Computed values

1T-tin(IV) selenide / SevenNet-l3i5 (machine-learned potential) (remark: doubtful: it includes the strain energy of another functional's geometry) / energy relative to the I4/mcm structure: -120.2 meV/atom
InAlS2 [Ima2] / HSE06 (remark: doubtful: it includes the strain energy of another functional's geometry) / energy relative to the I4/mcm structure: 65.78 meV/atom